compound & symmetry & theory & remark & highest optical phonon frequency at Γ [1/cm] \\
\hline
In$_{5}$P$_{4}$Sb & I$\bar{4}$, no. 82 & PET-OMat-S (machine-learned potential) & without LO-TO splitting & 314 \\
Mg$_{2}$Cs$_{2}$AsSb & P4mm, no. 99 & PET-MAD-S 1.6 (machine-learned potential) & without LO-TO splitting & 264 \\